DFT results

Bi$_2$TeO$_6$ in Cmce, substitutional Cd impurity at the Bi site | the study of a defect (r2SCAN, against HSE06's band edges) | mid-gap defect formation energy in the most favourable chemical-potential limit: 1.23 eV
Na2Zn2Se3 in C2/c | r2SCAN+rVV10 | shear modulus: 19 GPa | tensile modulus: 49 GPa
(100)-oriented V$_2$Rh$_5$Ge surface in Pbam | DFT (r2SCAN) | specific surface energy: 2.20 J m-2
GaAl4Sb5 in Imm2, (100) surface | the study of adsorption in HSE06+D4 (starting from r2SCAN+rVV10's structures) | hydrogen adsorption energy E$_{ads}$ at the HSE06-D4 level: 0.47 eV